Crystal	Case	Functional	Remark	Most positive stable charge state [e]	Lowest stable charge state [e]
3R-molybdenum disulphide	C substitutional on S, on the 3a site with 3 Mo neighbours at a mean 2.40 Å	r2SCAN+rVV10 with HSE06 band edges	a further charge may be stable	0.00	-1